Crystal	Symmetry	Method	Bulk modulus K [GPa]
half-Heusler LiZnAs	F-43m, #216	PBEsol	63